As3HfLaZn [P2_1/m] / DFT-r2SCAN / shortest distance from La to its first shell of neighbours: 3.018 Å / longest distance from La to its first shell of neighbours: 3.193 Å
AlLaO5Ti [C2/c] / DFT-HSE06 / shortest distance from La to its first shell of neighbours: 2.303 Å / longest distance from La to its first shell of neighbours: 2.607 Å
Cu2Ge4La3 [C2/m] / DFT-r2SCAN / shortest distance from La to its first shell of neighbours: 3.170 Å / longest distance from La to its first shell of neighbours: 3.368 Å
CdIr5La2Pt [Cm] / DFT-r2SCAN / shortest distance from La to its first shell of neighbours: 3.002 Å / longest distance from La to its first shell of neighbours: 3.936 Å